DFT results

We ran SCAN+rVV10 on P substituting for S (site 1 of 3) in MoReS3Te (space group Pm) (8.33% P) (remark: doubtful: the cells may differ in a second way, such as a distortion that only some of them made, so their differences needn't come from the stated change) and found that its electronic density of states near the Fermi level (within about 0.4 eV) is 0.318 states/eV per atom.

When LaAl3Si (space group I4mm) is calculated with HSE06 hybrid DFT, the electronic density of states near the Fermi level (within about 0.4 eV) is 0.354 states/eV per atom.

When an indium-on-silicon substitution in Ba2Pt5Si (space group I4mm) (1 out of 4) is calculated with HSE06 hybrid DFT (remark: doubtful: it includes the strain energy of another functional's geometry), the substitution energy E_sub is 1.88 eV.

When CdBe2SeS2 (space group Cc) is calculated with MS0, the mh* (harmonic average over directions) is 1.008 m_e.

We ran HISS on the (010) Ca2SiO4 surface (space group C2/c) (11.0 Å thick layer) and found that its electron affinity (EA) is 2.12 eV.

We ran optB88-vdW on the (11-20) surface of VW2CN2 (space group P-6m2) (4.3 Å film) (remark: doubtful: it includes the strain energy of another functional's geometry) and found that its surface energy per unit area is 3.58 J/m^2.

When the (010) surface of ThZrTiO6 (space group Cm) (7.8 Å film) is calculated with r2SCAN+rVV10, the valence band maximum below the vacuum level is 6.41 eV.

We ran GGA-PBEsol on the (11-20) Ca2Cu2PAs surface (space group P-6m2) (8.1 Å thick layer) and found that its electron affinity (EA) is 3.07 eV.